Calculated properties

Within rev-vdW-DF2, CuCl* on Al-terminated θ-CuAl2(001) precovered by CH3* at 6.8 nm⁻² (cell cross-section 1.46 nm^2) (remark: the surface itself rearranges; the layer rearranges into a higher form than its reference, and a lower one may exist; an adsorbed state may be short-lived) is found to have a shortest bond from adsorbate Cu to surface Cu of 2.35 angstrom, a closest Cu(ads)–Al(surf) contact of 2.59 angstrom and an adsorbate Cu–Cl bond length of 2.11 angstrom.
Within rev-vdW-DF2, CuCp adsorbed on Cu(111) is found to have a shortest bond from adsorbate Cu to surface Cu of 2.39 angstrom, an adsorbate Cu–C bond length of 2.19 angstrom and a C–C bond distance in the adsorbate of 1.43 angstrom.